Calculated properties

1. rhombohedral MgScSe2 in R-3m, #166: DFT (r2SCAN) wavelength of the reflectance dip 630 nm, reflectance R(λ_dip) 10 %
2. tetragonal Sc2Ir4AlSi3 in P-4m2, #115: DFT (r2SCAN) wavelength of the reflectance dip 560 nm, reflectance R(λ_dip) 46 %
3. Y2NbPt4Ge3 in P-4m2: DFT (r2SCAN) wavelength of the reflectance dip 700 nm, reflectance R(λ_dip) 43 %
4. Dy4Sb3 in I-43d: r²SCAN+rVV10 wavelength of the reflectance dip 570 nm, reflectance R(λ_dip) 33 %